Simulation summary

Calculations on AuFrS [Cmcm] with DFT (PBEsol) yield an enthalpy of formation of -0.7 eV atom⁻¹.